DFT results

We ran HSE06 hybrid DFT on SnSrBa2Te4 in No. 38 and found that its ΔE_mix vs. Pmm2 Ba3SnTe4 and Pmm2 Sr3SnTe4 is 11.36 meV atom⁻¹.
We ran PBEsol+U+SOC on a sheet of NiC4N2H8O4 in C2/m (1 layer) and found that its highest spin moment of any atom is 1.777 μB and its magnitude of the largest atomic orbital magnetic moment is 0.167 μB.
When a neutral vacancy on the O sublattice in CuCs5O2Te in No. 123 (supercell size: 36 atoms) is calculated with HSE06 hybrid DFT, the computed largest gap near EF is 1.112 eV and the computed HOMO-LUMO energy gap ΔEHL is 0.843 eV.
We ran r²SCAN+rVV10 on Pd substituting for Co in Fe5CoPt4 in Pmmm (1 in 4) and found that its density of electronic states g(E) within roughly 0.4 eV on either side of the Fermi level is 0.652 states/eV per atom, its spin polarization near EF is -61.98 %, its total magnetization of the cell is 75.08 μB and its highest spin moment of any atom is 3.312 μB.
We ran HSE12s+SOC on a (010)-oriented surface of ScLa3O6 in No. 38 (4.7 Å thin film) (remark: doubtful: the cell's symmetry or starting geometry may have kept it from a lower structure) and found that its IP is 4.64 eV.
When a (10-10)-oriented surface of Fe3La2 in No. 164 (10.5 Å thin film) is calculated with MS-PBEl, the net magnetization is 0.85 μB per atom.
We ran DFT (PBEsol) on a neutral H interstitial in RuAgO3 in Pmmm (30-atom cell) and found that its density of electronic states g(E) within roughly 0.4 eV on either side of the Fermi level is 0.547 states/eV per atom.
When the (0001) surface of NpCl3 in P63/m (6.3 Å film) is calculated with DFT (PBEsol), the surface energy per unit area is 0.43 J/m^2.